With DFT-LDA, we obtain for Ca3NAs [Pm-3m] (on the lattice of Ca3NP) (remark: without LO-TO splitting) a highest-frequency Γ mode without LO–TO splitting of 405 cm⁻¹.
With MACE-MPA-0 (machine-learned potential), we obtain for PdMo3 [Pm-3m, no. 221] (remark: without LO-TO splitting) a highest-frequency Γ mode without LO–TO splitting of 201 cm⁻¹.